Simulation summary

formula	case	method	remark	net reaction energy per atom removed [eV]
α-AlF3(01-12) with one added AlF3 unit	reaction Al* + 3 F* + 2 C2H6(g) → AlF(C2H5)2(g) + 2 HF(g) at the added Al atom (originally bonded to 5 F), 1.92 nm² cell	HSE06-D3(BJ)//r2SCAN+rVV10	r2SCAN+rVV10 missed its lab check on which materials etch	6.94